painite (CaAl₉ZrO₁₅(BO₃))
functional: r2SCAN
G-modulus: 130 GPa
modulus of elasticity: 326 GPa

KIn4 (space group I4/mmm)
functional: r²SCAN+rVV10
G-modulus: 17 GPa
modulus of elasticity: 44 GPa